First-principles data

A Mg dopant on a Si site in α-quartz silica (P3₂21, trigonal) (net spin 0 μB at charge 0 and 1 μB at charge -1) was studied in HSE06 (remark: it has rearranged away from the named sites), where its (0/-) CTL above the VBM equals 2.15 eV and its (0/-) CTL below the CBM equals 5.68 eV.

An In atom (bonded to 6 O; 3.50 Å from the defect) at an O vacancy (charge 0; the missing O was bonded to 3 In and 1 Ga; nearest metals In at 1.7 Å, Ga at 1.8 Å, In at 2.4 Å, In at 2.6 Å and Zn at 3.3 Å) in low-density amorphous structure of InGaZnO₄ at 5.53 grams per cubic centimetre was studied in r²SCAN (remark: such values missed their lab check, which had only other elements; a learned potential made the glass; the sign means little, as η is near 1), where its ¹¹⁵In quadrupolar coupling constant C_Q equals -205 MHz and its quadrupolar asymmetry parameter η_Q equals 0.96.